WOF2 (I4/m, no. 87), temperature: 300 | Boltzmann equation in the hybrid HSE06 (remark: without scattering by spins) | HSE06-BTE ⟨κl⟩ at 300 K 11.21 W m-1 K-1 | lattice contribution to the thermal conductivity at 300 K, minimized over direction (Boltzmann equation, HSE06 hybrid functional) 8.47 W m-1 K-1 | κph anisotropy ratio (max/min, 300 K, HSE06-BTE) 1.97
LiAlGe (F-43m), temperature: 300 | Boltzmann equation in the hybrid HSE06 | HSE06-BTE ⟨κl⟩ at 300 K 17.51 W m-1 K-1 | lattice contribution to the thermal conductivity at 300 K, minimized over direction (Boltzmann equation, HSE06 hybrid functional) 17.51 W m-1 K-1 | κph anisotropy ratio (max/min, 300 K, HSE06-BTE) 1.00 | mode-averaged phonon linewidth normalized by frequency at 300 K with the HSE06 hybrid functional 0.9 % | fractional contribution of the wave-like channel to κph at T = 300 K (BTE, HSE06 force constants) 0.98 %